Computed values

(101) surface of α-cristobalite SiO2 with 4.9 Q³ silanols per nm², reaction O-Ge(OEt)3* + H2O → O-Ge(OH)(OEt)2* + EtOH (co-reactant's ligand exchange; following O-H* + Ge(OEt)4 → O-Ge(OEt)3* + EtOH; the grafted Ge is bonded to one O of the surface), 1.63 nm² supercell; r²SCAN+rVV10; slab HOMO energy vs. vacuum before reaction -7.25 eV; position of the initial slab's lowest empty electronic state relative to E_vac -1.27 eV; surface-normal dipole of the simulation cell at the TS minus that of the surface before reaction (positive outwards) -0.07 e Å
6-layer WS2 in AbA BcB CaC BcB CaC AbA stacking, site order: bottom to top, uppercase = anion; rev-vdW-DF2 (remark: not checked against measurements); valence band edge Ev relative to the vacuum above the top surface -5.429 eV; conduction band minimum relative to the top vacuum level -4.381 eV
vitreous SnO2, reaction Sn-O + H2O → Sn-OH + H-O of one molecule with one Sn-O bond, attack at the Sn of one SnO7 unit, 2.04 Å bond taken as typical, leaving O shared by 3 Sn at 109° and 133° to this bond; PBE0-D3(BJ) on r²SCAN+rVV10 geometries (remark: a learned potential made the glass); computed Γ-point band gap of the cell before the molecule is introduced 2.87 eV; computed Eg (supercell, Γ, pre-reaction complex) 2.86 eV; computed supercell bandgap at the Γ point in the transition state 2.86 eV; computed Eg(Γ) of the product cell 2.74 eV
vacant Al site near the interface of Si3N4 on both polar faces of Al0.25Ga0.75N, at 5.8 Å into Al0.25Ga0.75N off interface 1, the Al0.25Ga0.75N (0001) metal-polar face bordering Si3N4, with bonds to 4 N; TASK (remark: one site in one model; one charge is only metastable; the defect moves or rebonds away from this site; the same calculation in HSE06 missed its lab check); +4/+3 trap level above the Al0.25Ga0.75N valence band edge -0.04 eV
bare (0001)-oriented α-Al2O3 substrate, ordered monolayer of the phosphonic acid C11H26NO3P (R-PO(OH)2 → RPO3H* + H*, R = 11-aminoundecyl, H* on a surface anion), 5.11 molecules per square nanometre, with 1 in the computational cell; r²SCAN+rVV10 on rev-vdW-DF2 geometries (remark: this kind of calculation missed its lab check; such changes were mostly too negative; protons moved, so the layer isn't quite the equation's product; includes a rearrangement of the surface); Φ_coated − Φ_uncoated (step in E_vac at zero band bending) -0.21 eV
rhenium (Re) (P63/mmc), unsupported 2.9-nm-thick nanosheet with (0001) faces, made, 13-layer slab at 300 K, current in the [1-100] direction; PBEsol + non-self-consistent spin-orbit coupling on rescaled r²SCAN geometries (remark: not checked against measurements; a lower magnetic state may have been missed); ballistic conductance normalised to width 37.6 G₀/nm; ballistic conductance per unit cross-sectional area 1.01 ×10¹⁵ S/m²; ballistic conductance per area normalized to the bulk value 1.04; σ/σ_bulk in the constant relaxation time approximation with τ = τ_bulk 1.02
aqueous [In(C5H8NO2)(H2O)4]²⁺, octahedral, singlet, ligand bound by 1 amine N and 1 carboxyl O; ligand, in any protonation state: L-prolinate; ωB97M-V/SMD//B3LYP-D4 with no outer waters; HOMO energy level (E_HOMO) -10.255 eV; lowest virtual orbital energy εL (possibly a diffuse state) 0.009 eV; ΔE_solv (continuum model) -1034.2 kJ/mol; dipole moment (origin at the center of mass) 22.02 D
reactant complex of the gas-phase ligand exchange PtH2(MeCp)(CH3) + BH3 → PtH3(MeCp) + BH2CH3, spin-zero state; PW6B95-D3(BJ)//ωB97X-D3(BJ) (remark: not checked against measurements); relative enthalpy at 298 K (vs. separated reactants) -46.1 kJ/mol
CH3CH2CH2CH(a) → CH3CH2CH2C(a) + H(a) on the Pt(111) facet; rev-vdW-DF2 (remark: not checked against measurements); reaction energy at infinite separation of the adsorbed species -0.79 eV
amorphous In-Ga-O with In:Ga = 2:1, In atom (bonded to 6 O; to 5 O without the defect; 3.58 Å from the defect) at an O vacancy (charge +2; the missing O was bonded to 2 In and 1 Ga; nearest metals Ga at 1.9 Å, In at 2.5 Å, In at 2.8 Å, In at 3.2 Å and In at 3.6 Å); LAK on r²SCAN geometries (remark: such values missed their lab check, which had only other elements; a learned potential made the glass; includes a lasting rearrangement of the glass); ¹¹⁵In quadrupole coupling C_Q (eQV_zz/h) -94 MHz
clean Al0.25Ga0.75N(0001) with N adatoms, reaction 2 N (adatoms) → N2(g) (desorption of a group V dimer) at two adatoms in neighbouring hollows (bare N and bare N), not counting the cost of moving one adatom there from the 2×2 pattern, 1.04 nm² cell; RPBE//r²SCAN+rVV10 (remark: not checked against measurements; one random arrangement of the alloy); energy change of reaction, final state = separated products -0.54 eV
HfO2(-111) (monoclinic, hydroxylated, 2.3 terminal OH nm⁻² + 2.3 bridging OH nm⁻²), C atom (bonded to H, 2 C and Hf; one of 10 alike) of intact adsorbed HfCp2Me2, θ = 0.76 nm⁻²; PBEsol ΔSCF on r²SCAN+rVV10 geometries (remark: not checked against measurements); core-level C 1s binding-energy shift (relative to C bonded to H, 2 C and Hf in gaseous HfCp2Me2) -0.16 eV
vitreous LaAlO3, reaction Al-O + H2O → Al-OH + H-O of one molecule with one Al-O bond, at one 1.76 Å bond picked for a low transition state and for a low product, with the attacked Al bonded to 4 O, and the leaving O to 2 Al and 1 La at angles of 95° and 121° to the bond; PBE0-D3(BJ) on r²SCAN+rVV10 geometries (remark: a learned potential made the glass); computed Γ-point band gap of the cell before the molecule is introduced 6.00 eV; computed Eg (supercell, Γ, pre-reaction complex) 6.05 eV
bare GaAs(110), surface Ga atom (bonded to 3 As, and to Co of the adsorbate; 0.3 Å below the adsorbate-free surface's top heavy atom) beside intact adsorbed CoCp(CO)2, coverage 0.74 per nm²; HSE06 ΔSCF on r²SCAN+rVV10 geometries (remark: its lab check passed, but had no case like this); ΔEB(Ga 2p3/2) relative to the substrate line 0.16 eV
aqueous cleavage of the Si-Si bond of Si(OH)F-Si on an edge of a ten-atom silicon cage capped with H, as on a (100) face (a cluster model of silicon), by water (helped by H3PO4), with 3 extra explicit water molecules and 1 M etchant, via an associative route; LC-ωPBE-D3(BJ)/SMD//B3LYP-D4 (remark: this method missed its lab check; in ωB97M-V/SMD it lies below a neighboring minimum, so is no barrier from that side); Gibbs energy of activation for TS1 measured from the separated reactants (Si-O formation and H transfer, 25 °C) 70.2 kJ/mol
amorphous Ga-Zn-O with Ga:Zn = 2:1, Ga atom (bonded to 4 O; 2.51 Å from the defect) at an O vacancy holding two H (charge +2; as one H on metal and a hydroxyl; the missing O was bonded to 2 Ga and 1 Zn; nearest metals Ga at 1.7 Å, Zn at 2.0 Å, Ga at 2.5 Å, Zn at 2.9 Å and Ga at 3.1 Å); LAK on r²SCAN geometries (remark: such values missed their lab check; a learned potential made the glass; includes a lasting rearrangement of the glass); ⁷¹Ga quadrupole coupling constant (C_Q) 24.0 MHz
wet-etch reaction in which liquid water breaks the Si-Si bond of silicon modeled as a SiF3-Si(OH)3 cluster, 3 additional explicit water molecules, pure water, associative mechanism; r²SCAN-D4/SMD//B3LYP-D4 (remark: this method missed its lab check); G(reactant complex) − G(separated reactants) at 25 °C -5.0 kJ/mol; relative Gibbs free energy of TS1 (Si-O bond forming and 2 H transfers, 25 °C, separated reactants set to zero) 28.7 kJ/mol; G(adduct intermediate) − G(separated reactants) at 25 °C 1.8 kJ/mol; G_rel(TS2) for Si-Si scission and H transfer (T = 25 °C, isolated reactants = 0) 85.6 kJ/mol; Gibbs free energy change from the separated reactants to the product complex at 25 °C -126.5 kJ/mol
amorphous In-Ga-O with In:Ga = 1:5, O atom (bonded to 1 In and 2 Ga; 2.59 Å from the defect) at an O vacancy holding one H (charge +1; as H on metal; the missing O was bonded to 4 Ga; nearest metals Ga at 1.9 Å, Ga at 2.2 Å, Ga at 2.3 Å, Ga at 2.5 Å and Ga at 3.3 Å); r2SCAN meta-GGA (remark: such values missed their lab check; a learned potential made the glass); oxygen-17 quadrupolar coupling C_Q 6.10 MHz; asymmetry ηQ of the quadrupole coupling tensor 0.10
bilayer of ZrSSe (S-Zr-Se from the bottom) on ZrSSe (Se-Zr-S from the bottom) in AcB CaB stacking, site order: bottom to top, uppercase = anion; DFT-LDA (remark: not checked against measurements); interlayer gap Δz between the interfacial atomic planes 2.863 Å; electrostatic potential difference (vacuum above minus vacuum below) -31.3 mV; interlayer shear frequency ωS in the rigid-layer model 13.6 1/cm; layer-breathing phonon frequency with the layers treated as rigid 36.3 1/cm; difference in mean electrostatic potential at the atomic sites (upper layer minus lower) -22.5 mV
reaction Mo(N(CH3)2)3(NH)* → Mo(N(CH3)2)2(NH)* + N(CH3)2* on Mo/N-terminated β-Mo2N(001); rev-vdW-DF2 (remark: this method missed its lab check); activation energy from the adsorbed reactant 0.87 eV
a 4-atom Pt cluster on β-Si3N4(10-10) with 4.5 NH2 and 4.5 NH per nm², lowest form found, unreacted with the surface; r²SCAN+rVV10 (remark: this method missed its lab check; an atom lies within the surface; rests on an intact structure that is metastable against reacting with the surface; the flat form isn't level); Eb = [n E_adatom/slab − E_cluster/slab − (n − 1) E_slab]/n 1.40 eV
amorphous In-Ga-Zn-O (In:Ga:Zn = 1:3:2), O atom (bonded to 1 In, 2 Ga and 1 Zn; 2.70 Å from the defect) at interstitial H (charge -1; as a hydroxyl; nearest metals Zn at 2.4 Å, Ga at 2.4 Å, In at 2.7 Å, Zn at 2.8 Å and Zn at 2.8 Å); r2SCAN meta-GGA (remark: not checked against measurements; a learned potential made the glass; metals trap two of the electrons, and in HSE06 such forms are almost never as stable as charge +1; without the cell's charged background, about 0.2 eV higher per unit of positive charge; with the core hole its sign may differ); ΔEB(O 1s, initial state) with respect to the pristine-film O average -0.46 eV; O 1s BE shift (initial state only, same atom, defective minus pristine) -0.06 eV
HfO2/SiO2 on Si(110), Si dangling bond (backed by three Si, a centre of the Pb family) with added H near the interface, 0.9 Å into the Si from interface 1, the upper (110) face of Si against SiO2; HISS (remark: one site in one model; a lower structure may be missing; the same calculation in HSE06 missed its lab check); energy gain on capture of a free H atom (positive if bound) without change of the charge state 0 3.08 eV; binding energy referenced to a single H atom in vacuum (p-type limit with EF at the Si VBM, positive for exothermic binding) 2.66 eV; E_bind (isolated H atom reference, EF = EV + Eg/2 of Si, > 0 if bound) 3.08 eV; binding energy relative to an isolated H atom with the Fermi level at the Si conduction band minimum (positive = bound) 3.08 eV
gaseous Nb(iPr)Cl4, name: tetrachloro(isopropyl)niobium; ωB97X-D3(BJ); distance from the niobium centre to a ligand carbon atom 2.138 Å; smallest niobium–chlorine internuclear separation (central atom to ligand) 2.257 Å; longest center-to-ligand Nb–Cl distance 2.319 Å; smallest C–Nb–Cl bond angle 86 degrees; max. bond angle C-Nb-Cl 120 degrees; smallest ∠(Cl–Nb–Cl) 90 degrees
single-layer SnS-type Pb2SeTe with upper Pb/Se and lower Pb/Te atoms, relaxed from a polar initial structure; DFT-LDA (remark: not checked against measurements; it has no polar well); a_armchair 4.411 Å; in-plane lattice constant along zigzag 4.409 Å; thickness between the outermost atomic planes 3.09 Å; armchair component of the polar cation displacement 0.028 Å; electrostatic potential offset of the upper vacuum from the lower vacuum 0.078 V
bare Si(100), with buckled dimers (p(2×2)), surface Si atom (bonded to 3 Si, and to C of the adsorbate; 0.4 Å below the adsorbate-free surface's top heavy atom; one of 2 alike) beside the adsorbed product of the step MgCp2 → Mg(C5H5)* + C5H5*, coverage 0.85 per nm²; r²SCAN on r²SCAN+rVV10 geometries (remark: the product may have lower forms); ground-state q_Bader(Si) 0.23 e; atoms-in-molecules (AIM) charge on Si with the core vacancy present and its charge counted -0.81 e
polar orthorhombic (Pca21) HfO2 with La on 3.12% of the cation sites and P on 3.12% of the cation sites, stress-free, one quasi-random Hf30LaPO64 cell, uniform polarization reversal with the polar and spacer layers swapping roles; HSE06 on r²SCAN+rVV10 geometries (remark: not checked against measurements; may be too low, as this method's own top may lie elsewhere; another path to the same state is lower); polarisation switching barrier 40.8 meV per formula unit
gas-phase dissociative electron attachment e⁻ + SnH(OMe)3 → SnH(OMe)2 + OCH3⁻; CCSD(T)//ωB97X-D3(BJ) (remark: not checked against measurements); thermochemical onset at 0 K 1.88 eV
unsupported (110) nanosheet comprising 8 cationic layers of c-ZrO2 (Fm-3m), surface loading of 3 H2O for every 36 Å² of each face; r²SCAN+rVV10 (remark: not checked against measurements; the film left that phase as it relaxed, and what it became depends on the search; some molecules are loosely bound and turn easily; sensitive to the arrangement of H); (d_1,2 − d_bulk)/d_bulk for cation planes numbered from the face with higher E_vac -7.7 %; (d_2,3 − d_bulk)/d_bulk for cation planes numbered from the face with higher E_vac 13.2 %; (d_3,4 − d_bulk)/d_bulk for cation planes numbered from the face with higher E_vac -8.0 %; (d_4,5 − d_bulk)/d_bulk for cation planes numbered from the face with higher E_vac 13.2 %; (d_5,6 − d_bulk)/d_bulk for cation planes numbered from the face with higher E_vac -7.8 %; (d_6,7 − d_bulk)/d_bulk for cation planes numbered from the face with higher E_vac 12.5 %
SiH3N(CH3)2* → N(CH3)2* + SiH3* on Cl-precovered, Si-terminated NbSi2(10-12) (9.1 Cl/nm²), surface cell area 1.53 nm²; harmonic transition-state theory on optB88-vdW//rev-vdW-DF2 (remark: the same calculation in rev-vdW-DF2 missed its lab check on clean surfaces' barriers; the surface itself rearranges; an adsorbed state may be short-lived; the layer has a lower arrangement that the search missed; the layer rearranges into a higher form than its reference, and a lower one may exist; the search may have missed a lower arrangement of the layer; may include a further rebuilding of the surface; may be too fast, as any rise to the separated fragments isn't counted); log10 of the forward rate coefficient in s⁻¹ at 200 °C -5.5; log10 of the forward rate coefficient in s⁻¹ at 300 °C -2.9; log10 of the forward rate coefficient in s⁻¹ at 400 °C -1.0
amorphous In-Zn oxide (In:Zn = 5:1), O atom (bonded to 4 In at 2.10 to 2.33 Å), defect-free, quenched sample 6; HSE06 on r²SCAN geometries (remark: such values missed their lab check; a learned potential made the glass); oxygen-17 quadrupolar coupling C_Q 3.47 MHz
the gas-phase ligand exchange PtH(MeCp)(CH3)2 + AlH3 → PtH2(MeCp)(CH3) + AlH2(CH3); transition-state theory with Eckart tunneling on PBE0-D3(BJ)//ωB97X-D3(BJ) (remark: not checked against measurements); log10(k∞/cm³ molecule⁻¹ s⁻¹) at 100 °C -17.2; log10(k∞/cm³ molecule⁻¹ s⁻¹) at 200 °C -16.5; log10(k∞/cm³ molecule⁻¹ s⁻¹) at 300 °C -16.1; log10(k∞/cm³ molecule⁻¹ s⁻¹) at 400 °C -15.7